1. 2L α-In2Se3 (AcBbA/BcCaB, tetrahedral sides inward), notation starts at the bottom, capitals mark anions, subject to a perpendicular field D/ε0, positive when directed upward, structure kept fixed: LDA (remark: not checked against measurements) calculated band gap under an applied electric field of -2 V/nm 0.349 eV, calculated band gap under an applied electric field of -1 V/nm 0.420 eV, calculated band gap under an applied electric field of -0.4 V/nm 0.462 eV, calculated band gap under an applied electric field of 0 V/nm 0.473 eV, calculated band gap under an applied electric field of 0.4 V/nm 0.448 eV, calculated band gap under an applied electric field of 1 V/nm 0.409 eV
2. AbA-CaC-AbA polytype of 3-layer WSe2, notation starts at the bottom, capitals mark anions, subject to a perpendicular field D/ε0, positive when directed upward, structure kept fixed: HSE06 on r²SCAN+rVV10 geometries (remark: not checked against measurements) calculated band gap under an applied electric field of -2 V/nm 1.575 eV, calculated band gap under an applied electric field of 0 V/nm 1.774 eV, calculated band gap under an applied electric field of 2 V/nm 1.575 eV